Simulation summary

γ-nitrogen by HSE06 with spin-orbit coupling -> valley splitting at the valence band maximum (HSE06) 0.000 meV, proportion of Rashba-type spin texture at the CB edge calculated with HSE06 0.00 %, proportion of Rashba-type spin texture at the VB edge calculated with HSE06 0.00 %
(H3O)2TiF6 (P321, trigonal) by HSE06 with spin-orbit coupling -> valley splitting at the valence band maximum (HSE06) 0.000 meV, proportion of Rashba-type spin texture at the CB edge calculated with HSE06 0.00 %, proportion of Rashba-type spin texture at the VB edge calculated with HSE06 0.00 %
Ba3AlSbO7 (I4mm, tetragonal) by HSE06 with spin-orbit coupling -> valley splitting at the valence band maximum (HSE06) 0.000 meV